DFT results

At the r2SCAN+rVV10 level, AlN(0001), with three F for every four top Al atoms, after replacing 4.0 N per nm² by 3 F each (1.00 nm² cell) (remark: a rebuilt layer, which a real surface needn't reach; from a provisional projection; the polar slab has an unscreened field) shows a mean back-bond ICOHP before the modification step for surface aluminum that takes up 1 added F (only bonds to fluorine and nitrogen that remain intact) of -5.60 eV and a mean back-bond ICOHP after the modification step for surface aluminum bearing 1 added F (intact bonds to fluorine and nitrogen only) of -5.78 eV.